DFT results

- Ni$_2$Co$_6$SiGe$_3$ (P3m1, no. 156): PET-OMat-S (machine-learned potential) G$_{Hill}$ 38.75 GPa, modulus of elasticity (Hill average) 108.8 GPa, elastic tensor component C$_{11}$ 286.4 GPa, elastic tensor component C$_{12}$ 221.2 GPa, elastic tensor component C$_{13}$ 99.04 GPa, elastic tensor component C$_{33}$ 308.3 GPa
- Yb$_3$Ag$_2$HgGe$_3$ (ytterbium silver mercury germanide) (Cm, no. 8): SevenNet-l3i5 (machine-learned potential) G$_{Hill}$ 24.64 GPa, modulus of elasticity (Hill average) 64.69 GPa, highest phonon frequency at q = 0 for the cell used in the calculation 166.3 cm^-1, total-energy difference E − E(ordered Amm2) 1.438 meV per atom, Hill-averaged Poisson ratio 0.313, longitudinal sound speed in the polycrystalline material 3.056 km/s
- CdSiO$_3$ (R$\bar{3}$, no. 148): GGA-PBEsol G$_{Hill}$ 70.15 GPa, modulus of elasticity (Hill average) 187.1 GPa, elastic tensor component C$_{11}$ 364.9 GPa, elastic tensor component C$_{12}$ 148.6 GPa, elastic tensor component C$_{13}$ 102.7 GPa
- NaCuSe (sodium copper selenide) (P6$_3$/mmc, no. 194): GGA-PBEsol G$_{Hill}$ 22.86 GPa, modulus of elasticity (Hill average) 58.35 GPa, elastic tensor component C$_{11}$ 129.3 GPa, elastic tensor component C$_{12}$ 60.99 GPa, elastic tensor component C$_{13}$ 16.46 GPa, elastic tensor component C$_{33}$ 37.51 GPa
- PbN₃Cl (P2₁/m): PET-OMAD-S (machine-learned potential) G$_{Hill}$ 17.66 GPa, modulus of elasticity (Hill average) 46.65 GPa, Hill-averaged Poisson ratio 0.321, longitudinal sound speed in the polycrystalline material 3.443 km/s, polycrystalline shear wave velocity 1.768 km/s, Debye temperature derived from elastic moduli 230.4 K
- In$_2$Au$_2$Te$_3$S (C2, no. 5): PET-OMAD-S (machine-learned potential) G$_{Hill}$ 15.10 GPa, modulus of elasticity (Hill average) 39.90 GPa, Hill-averaged Poisson ratio 0.321, longitudinal sound speed in the polycrystalline material 2.806 km/s, polycrystalline shear wave velocity 1.440 km/s, Debye temperature derived from elastic moduli 155.2 K
- intermetallic Hf$_2$Ir$_3$Ni$_4$ (C2/m, no. 12): PET-OMat-S (machine-learned potential) G$_{Hill}$ 91.59 GPa, modulus of elasticity (Hill average) 240.8 GPa, Hill-averaged Poisson ratio 0.315, longitudinal sound speed in the polycrystalline material 4.803 km/s, polycrystalline shear wave velocity 2.498 km/s, Debye temperature derived from elastic moduli 339.8 K
- intermetallic Ni$_2$Cu$_2$Zn (R$\bar{3}$m, no. 166): PET-OMat-S (machine-learned potential) G$_{Hill}$ 58.27 GPa, modulus of elasticity (Hill average) 154.8 GPa, elastic tensor component C$_{11}$ 255.6 GPa, elastic tensor component C$_{12}$ 105.9 GPa, elastic tensor component C$_{13}$ 92.91 GPa, elastic tensor component C$_{33}$ 260.8 GPa
- Na2BrI (P4/mmm): PET-OMat-S (machine-learned potential) G$_{Hill}$ 9.10 GPa, modulus of elasticity (Hill average) 22.58 GPa, elastic tensor component C$_{11}$ 26.65 GPa, elastic tensor component C$_{12}$ 10.26 GPa, elastic tensor component C$_{13}$ 6.58 GPa, elastic tensor component C$_{33}$ 30.71 GPa
- KRuO3 (R-3): MACE-MPA-0 (machine-learned potential) G$_{Hill}$ 22.54 GPa, modulus of elasticity (Hill average) 60.06 GPa, elastic tensor component C$_{11}$ 155.3 GPa, elastic tensor component C$_{12}$ 96.98 GPa, elastic tensor component C$_{13}$ 29.50 GPa, elastic tensor component C$_{33}$ 47.67 GPa
- InHgPSe (R3m, no. 160): PET-OMat-S (machine-learned potential) G$_{Hill}$ 21.87 GPa, modulus of elasticity (Hill average) 56.97 GPa, elastic tensor component C$_{11}$ 78.36 GPa, elastic tensor component C$_{12}$ 28.61 GPa, elastic tensor component C$_{13}$ 30.90 GPa, elastic tensor component C$_{33}$ 97.75 GPa
- CaScTl6 (P4/mmm): PET-OMat-S (machine-learned potential) G$_{Hill}$ 12.50 GPa, modulus of elasticity (Hill average) 33.55 GPa, elastic tensor component C$_{11}$ 47.91 GPa, elastic tensor component C$_{12}$ 30.40 GPa, elastic tensor component C$_{13}$ 28.42 GPa, elastic tensor component C$_{33}$ 48.13 GPa
- Na2AgCuTe2 (P-6m2): GGA-PBEsol G$_{Hill}$ 15.78 GPa, modulus of elasticity (Hill average) 40.82 GPa, elastic tensor component C$_{11}$ 100.2 GPa, elastic tensor component C$_{12}$ 53.14 GPa, elastic tensor component C$_{13}$ 14.55 GPa
- intermetallic Nb$_3$Ru$_5$Co$_4$ (Pmmm, no. 47): MACE-MPA-0 (machine-learned potential) G$_{Hill}$ 90.95 GPa, modulus of elasticity (Hill average) 242.9 GPa, Hill-averaged Poisson ratio 0.335, longitudinal sound speed in the polycrystalline material 5.975 km/s, polycrystalline shear wave velocity 2.975 km/s, Debye temperature derived from elastic moduli 415.0 K
- Zr$_2$Pt$_6$B (zirconium platinum boride) (Fm$\bar{3}$m, no. 225), keeping the V$_2$Pt$_6$B lattice: MACE-MPA-0 (machine-learned potential) G$_{Hill}$ 20.68 GPa, modulus of elasticity (Hill average) 60.59 GPa, elastic tensor component C$_{11}$ 382.0 GPa, elastic tensor component C$_{12}$ 237.4 GPa, elastic tensor component C$_{44}$ 5.70 GPa, Hill-averaged Poisson ratio 0.465
- intermetallic HfMn$_2$Hg$_3$ (P4/mmm, no. 123): MACE-MPA-0 (machine-learned potential) G$_{Hill}$ 29.47 GPa, modulus of elasticity (Hill average) 79.86 GPa, highest phonon frequency at q = 0 for the cell used in the calculation 164.2 cm^-1, Hill-averaged Poisson ratio 0.355, longitudinal sound speed in the polycrystalline material 3.192 km/s, polycrystalline shear wave velocity 1.513 km/s
- intermetallic MoNi$_2$ (P6/mmm, no. 191): MACE-MPA-0 (machine-learned potential) G$_{Hill}$ 92.02 GPa, modulus of elasticity (Hill average) 246.9 GPa, elastic tensor component C$_{11}$ 384.9 GPa, elastic tensor component C$_{12}$ 186.0 GPa, elastic tensor component C$_{13}$ 162.3 GPa, elastic tensor component C$_{33}$ 575.6 GPa
- intermetallic Fe$_2$PtCu$_2$Ni$_2$ (C2/m, no. 12): MACE-MPA-0 (machine-learned potential) G$_{Hill}$ 68.49 GPa, modulus of elasticity (Hill average) 181.4 GPa, Hill-averaged Poisson ratio 0.325, longitudinal sound speed in the polycrystalline material 4.985 km/s, polycrystalline shear wave velocity 2.540 km/s, Debye temperature derived from elastic moduli 366.9 K
- TlSbTe2 (R3m): r²SCAN G$_{Hill}$ 15.56 GPa, modulus of elasticity (Hill average) 39.73 GPa, elastic tensor component C$_{11}$ 52.16 GPa, elastic tensor component C$_{12}$ 19.64 GPa, elastic tensor component C$_{13}$ 19.18 GPa
- intermetallic CoNiMn$_2$ (P$\bar{6}$m2, no. 187): MACE-MPA-0 (machine-learned potential) G$_{Hill}$ 95.15 GPa, modulus of elasticity (Hill average) 241.1 GPa, elastic tensor component C$_{11}$ 295.7 GPa, elastic tensor component C$_{12}$ 124.8 GPa, elastic tensor component C$_{13}$ 74.36 GPa, elastic tensor component C$_{33}$ 420.6 GPa
- C$_6$H$_{28}$N$_6$S$_6$Ge$_2$ (P$\bar{1}$, no. 2): r²SCAN G$_{Hill}$ 6.75 GPa, modulus of elasticity (Hill average) 17.83 GPa, Hill-averaged Poisson ratio 0.321, longitudinal sound speed in the polycrystalline material 3.886 km/s, polycrystalline shear wave velocity 1.995 km/s
- intermetallic Co$_2$Pt$_7$ (P$\bar{3}$1m, no. 162): PET-OMat-S (machine-learned potential) G$_{Hill}$ 75.89 GPa, modulus of elasticity (Hill average) 204.1 GPa, elastic tensor component C$_{11}$ 340.8 GPa, elastic tensor component C$_{12}$ 172.6 GPa, elastic tensor component C$_{13}$ 148.9 GPa, elastic tensor component C$_{33}$ 345.6 GPa
- Mg$_4$SSe$_2$Te (I$\bar{4}$2m, no. 121): PET-OMat-S (machine-learned potential) G$_{Hill}$ 15.10 GPa, modulus of elasticity (Hill average) 40.79 GPa, elastic tensor component C$_{11}$ 58.24 GPa, elastic tensor component C$_{12}$ 40.38 GPa, elastic tensor component C$_{13}$ 39.47 GPa, elastic tensor component C$_{33}$ 55.49 GPa
- Ca2CeIr (Cmcm): SevenNet-0 (machine-learned potential) G$_{Hill}$ 12.23 GPa, modulus of elasticity (Hill average) 32.11 GPa, Hill-averaged Poisson ratio 0.313, longitudinal sound speed in the polycrystalline material 2.836 km/s, polycrystalline shear wave velocity 1.479 km/s, Debye temperature derived from elastic moduli 157.4 K
- Zn$_6$MgSe$_5$Te$_2$ (R3m, no. 160): PET-OMAD-S (machine-learned potential) G$_{Hill}$ 23.06 GPa, modulus of elasticity (Hill average) 60.56 GPa, elastic tensor component C$_{11}$ 89.04 GPa, elastic tensor component C$_{12}$ 37.78 GPa, elastic tensor component C$_{13}$ 32.73 GPa, elastic tensor component C$_{33}$ 102.7 GPa
- Ni$_2$Nb$_3$Si$_3$Ge (Cm, no. 8): PET-OMat-S (machine-learned potential) G$_{Hill}$ 73.86 GPa, modulus of elasticity (Hill average) 194.8 GPa, Hill-averaged Poisson ratio 0.319, longitudinal sound speed in the polycrystalline material 6.274 km/s, polycrystalline shear wave velocity 3.236 km/s, Debye temperature derived from elastic moduli 442.7 K
- Al$_2$PSb (P3m1, no. 156), keeping the Ga$_2$PSb lattice: GGA-PBEsol G$_{Hill}$ 33.78 GPa, modulus of elasticity (Hill average) 87.32 GPa, elastic tensor component C$_{11}$ 119.8 GPa, elastic tensor component C$_{12}$ 48.49 GPa, elastic tensor component C$_{13}$ 38.17 GPa
- intermetallic NiAg$_4$ (I4/mmm, no. 139): PET-OMat-S (machine-learned potential) G$_{Hill}$ 26.60 GPa, modulus of elasticity (Hill average) 73.34 GPa, elastic tensor component C$_{11}$ 141.1 GPa, elastic tensor component C$_{12}$ 62.91 GPa, elastic tensor component C$_{13}$ 96.31 GPa, elastic tensor component C$_{33}$ 111.6 GPa
- intermetallic Ag$_3$Al$_5$ (Cm, no. 8): EAM (force field) G$_{Hill}$ 29.31 GPa, modulus of elasticity (Hill average) 80.03 GPa, Hill-averaged Poisson ratio 0.365, longitudinal sound speed in the polycrystalline material 4.917 km/s, polycrystalline shear wave velocity 2.266 km/s, Debye temperature derived from elastic moduli 297.5 K
- Mn$_2$AlInN (manganese aluminum indium nitride) (P4/mmm, no. 123): SevenNet-l3i5 (machine-learned potential) G$_{Hill}$ 25.16 GPa, modulus of elasticity (Hill average) 69.79 GPa, elastic tensor component C$_{11}$ 199.7 GPa, elastic tensor component C$_{12}$ 136.2 GPa, elastic tensor component C$_{13}$ 62.30 GPa, elastic tensor component C$_{33}$ 102.5 GPa
- ScNi6Zn (P-6m2): SevenNet-l3i5 (machine-learned potential) G$_{Hill}$ 48.28 GPa, modulus of elasticity (Hill average) 132.2 GPa, elastic tensor component C$_{11}$ 221.6 GPa, elastic tensor component C$_{12}$ 143.6 GPa, elastic tensor component C$_{13}$ 123.7 GPa, elastic tensor component C$_{33}$ 289.4 GPa
- Pd8Li (I4/mmm), on the lattice of Pd8Cu: MACE-MPA-0 (machine-learned potential) G$_{Hill}$ 44.04 GPa, modulus of elasticity (Hill average) 118.3 GPa, elastic tensor component C$_{11}$ 204.5 GPa, elastic tensor component C$_{12}$ 64.18 GPa, elastic tensor component C$_{13}$ 109.8 GPa, elastic tensor component C$_{33}$ 151.3 GPa